Simulation summary

According to r2SCAN, Ir1 Mn1 Rh4 (space group Cmmm, No. 65) has a hyperbolic window width of 0.00 eV and an average interband ε₂ between 800 and 2500 nm of 91.